Calculated properties

[SOGGA] Al4RhRu3 [P4/mmm], (110) face, 8.4 Å thin film: density of states within about 0.2 eV of the Fermi level = 0.800 states/eV per atom
[rVV10] PdTa [P4/nmm], (100) face, 9.8 Å thin film: work function = 4.37 eV
[HISS] PtRhFe4 [F-43m], neutral Fe on the Rh site, calculated in a cell of 24 atoms: largest spin moment on one atom = 3.422 μB
[PET-OMat-S (machine-learned potential)] MoNiCu2 [P4mm]: lowest optical phonon at the zone centre (negative if imaginary) = 130.1 cm⁻¹
[HSE] Zn2Mg5Sr [Immm], Cu-on-Mg substitution (10-fold site), 1 out of 15: substitution energy = 0.23 eV
[optB86b-vdW] scheelite-type VYO4 [I41/a], neutral vanadium on the Y site, calculated in a cell of 24 atoms: net spin moment of the cell = 2 μB, largest spin moment on one atom = 1.763 μB
[HSE] AlSc4N3 [P63/mmc]: density of states within about 0.4 eV of the Fermi level = 0.181 states/eV per atom
[BEEF-vdW] AlCu11 [P-62m], (10-10) face, 11.4 Å thin film (remark: doubtful: it includes the strain energy of another functional's geometry): surface energy = 1.54 J/m2